MgLa2Cu3Zn4 in #115 was studied in r²SCAN+SOC, where its density of states within about 0.4 eV of the Fermi energy equals 0.691 states/eV per atom.